Computed values

1. Cu at the (112̄1)[11̄00] symmetric tilt boundary in hexagonal close-packed Ru, replacing Ru, 2.39 solute atoms per nm²: r²SCAN minimum Cu-Ru internuclear distance 2.52 Å, copper solute charge by Bader partitioning 0.07 e, extra boundary-normal displacement of the grains compared with the clean boundary (positive = expansion) -0.03 Å